Simulation summary

1. GeCl$_2$ [#19]: rVV10 lattice constant b 6.625 Å, lattice constant c 8.217 Å, density 2.941 g/cm³
2. AsOF [#4]: rVV10 lattice constant b 4.503 Å, lattice constant c 5.541 Å, density 3.674 g/cm³, mean distance to the nearest neighbour 1.823 Å, mean distance from As to its 3 nearest neighbours 1.836 Å